First-principles data

Task: estimate the fully quasi-harmonic phonons in HSE06 (with r2SCAN's k-mesh correction) result for coesite (SiO2) (C2/c).
Answer: HSE06 fully quasi-harmonic mean linear CTE at room temperature 0.1 ppm/K
Experiment gives SiO2 (amorphous) a linear thermal expansion coefficient of 0.5 10⁻⁶/K (298 K).

Q: What does fully quasi-harmonic phonons in HSE06 (with r2SCAN's k-mesh correction) give for SmRhO3 (Pnma)?
A: The HSE06 fully quasi-harmonic mean linear CTE at room temperature is 6.9 ppm/K.